Simulation summary

compound & symmetry & system & functional & remark & result \\
\hline
α-Al$_2$O$_3$ & R$\bar{3}$c & tantalum interstitial (Ta$_{i}$) & r²SCAN & the spin is unsure; a lower state may be missing & no. of unpaired e⁻ (charge +3) 0.0; no. of unpaired e⁻ (charge +1) 2; no. of unpaired e⁻ (charge 0) 1; no. of unpaired e⁻ (charge -2) 1; no. of unpaired e⁻ (charge -3) 0.0; local magnetic moment on the Ta atom in charge state +1, within its PAW sphere 1.30 μ_B \\
GaInO$_4$Zn & R3m & zinc-site cerium (Ce$_{Zn}$) & r²SCAN & - & no. of unpaired e⁻ (charge +2) 0.0; no. of unpaired e⁻ (charge +1) 1 \\